| Compound | Symmetry | Case | Functional | Vacuum work function [eV] |
|---|---|---|---|---|
| Ba2Cu4Zn5 | C2/m | (001) surface, 18.7 Å film | BLYP | 1.99 |
| TaNb2O6 | P42/mnm, #136 | (001) surface, 17.5 Å thick film | r²SCAN | 3.17 |
| Y3Ni2CuAl3 | P-62m | (10-10) surface, 12.1 Å film | PBEsol | 3.12 |
| ZrPd4Al3 | R-3m | (10-10) surface, 5.0 Å film | PBEsol | 4.40 |